Simulation summary

r²SCAN+rVV10 predicts that RaAg2GeS4 in I222 has a volume of 24.2 Å³ per atom.

DFT (r2SCAN) gives Be2SnGe2As2Te in P-4m2 an energy of formation of -0.17 eV per atom.